Computed values

| Compound | Symmetry | observed | Method | Modulus of rigidity (G) [GPa] | Elastic modulus [GPa] |
|---|---|---|---|---|---|
| tetragonal O₁₃Sr₅Ti₅ | P4/m | - | r2SCAN | 80 | 201 |
| monoclinic C₂Na₂O₄ | P2₁/c | - | r2SCAN | 20 | 52 |
| cubic GaHf₃N | Pm3̄m | - | r2SCAN | 16.4 | 47.7 |
| K2FeO4 | Pnma | - | r²SCAN+U | 15 | 40 |
| orthorhombic B₄Co₆HfLa | Pmmm | - | r2SCAN | 133 | 331 |
| cubic B₆Cs₂H₆ | Fm3̄m | - | r2SCAN | 5 | 14 |
| Cs2Te2 | Pbam | - | r²SCAN+rVV10 | 10 | 25 |
| hexagonal Fe₃GaMg₂ | P6₃/mmc | - | r2SCAN | 50 | 126 |
| orthorhombic O₄SeTe | Ima2 | - | r2SCAN | 22 | 56 |
| rhombohedral Ag₂O₆TeZr | R3̄ | - | r²SCAN+rVV10 | 72 | 192 |
| tetragonal Br₅Cs₂P | I4mm | - | r2SCAN | 6 | 15 |
| WZ InP | - | InP (F-43m): shear modulus = 33 GPa; InP (zincblende, F-43m): Young's modulus = 92 GPa (single crystal, 300 K, any direction within (111) plane, derived from measured elastic constants, ultrasound velocity) | r²SCAN+rVV10 | 33 | 86 |